Calculated properties

* magnesium niobium oxide (Mg3Nb6O11) [P-3m1], substitutional C impurity at the O site, 3f site at (0.5, 0, 0.5): r2SCAN with HSE06 band edges (remark: further charges may be stable) number of unpaired electrons (q = 0) 0.00, number of unpaired electrons (q = -1) 1, number of unpaired electrons (q = -2) 0.00
* wolframite-type magnesium tungstate [P2/c], Mg antisite on the W site: r2SCAN with HSE06 band edges number of unpaired electrons (q = +4) 0.00, number of unpaired electrons (q = +3) 1, number of unpaired electrons (q = +1) 1, number of unpaired electrons (q = 0) 0.00, number of unpaired electrons (q = -1) 1, number of unpaired electrons (q = -2) 2
* Ge (germanium), Mo interstitial defect: r2SCAN with HSE06 band edges number of unpaired electrons (q = +1) 1
* AgCuCdSiS4 [I-4], substitutional N impurity at the S site: r2SCAN with HSE06 band edges (remark: further charges may be stable) number of unpaired electrons (q = 0) 1, number of unpaired electrons (q = -1) 0.00
* potassium cadmium oxide (K2CdO2) [Pbcn], substitutional F impurity at the O site: r2SCAN with HSE06 band edges (remark: further charges may be stable) number of unpaired electrons (q = +1) 0.00, number of unpaired electrons (q = 0) 1
* 4H-silicon carbide, substitutional Cr impurity at the C site, site at 0 0 0.19, multiplicity 2, Wyckoff letter a: r2SCAN with HSE06 band edges (remark: further charges may be stable) number of unpaired electrons (q = +3) 1, number of unpaired electrons (q = +2) 2, number of unpaired electrons (q = +1) 3, number of unpaired electrons (q = 0) 2, number of unpaired electrons (q = -1) 1
* GeTa2O6 [Cc], Ge vacancy: r2SCAN with HSE06 band edges number of unpaired electrons (q = +2) 0.00, number of unpaired electrons (q = -1) 1, number of unpaired electrons (q = -2) 0.00
* Rb2ZnH4 [Pnma], interstitial Zn: r2SCAN with HSE06 band edges number of unpaired electrons (q = +2) 0.00, number of unpaired electrons (q = +1) 1, number of unpaired electrons (q = 0) 0.00, number of unpaired electrons (q = -1) 1
* HfO2 (hafnium oxide) [Pca21], substitutional B impurity at the O site, site at 0.13 0.43 0.36, multiplicity 4, Wyckoff letter a: r2SCAN with HSE06 band edges (remark: further charges may be stable) number of unpaired electrons (q = +3) 0.00, number of unpaired electrons (q = +2) 1, number of unpaired electrons (q = +1) 0.00, number of unpaired electrons (q = 0) 1, number of unpaired electrons (q = -1) 0.00, number of unpaired electrons (q = -3) 0.00
* SrGa2Ge2O8 [P21/c], substitutional Li impurity at the Sr site: r2SCAN with HSE06 band edges number of unpaired electrons (q = +2) 1, number of unpaired electrons (q = +1) 0.00, number of unpaired electrons (q = 0) 1, number of unpaired electrons (q = -1) 0.00
* α-BaCu2Se2, substitutional Ni impurity at the Cu site, Wyck. 4c, x/a = 0.08, y/b = 0.25, z/c = 0.46: r2SCAN with HSE06 band edges number of unpaired electrons (q = +1) 2, number of unpaired electrons (q = 0) 1, number of unpaired electrons (q = -1) 0.00
* anorthite (CAS2) [P-1], substitutional B impurity at the Si site, Wyckoff position 2i (0.4, 0.76, 0.45): r2SCAN with HSE06 band edges (remark: further charges may be stable) number of unpaired electrons (q = 0) 1, number of unpaired electrons (q = -1) 0.00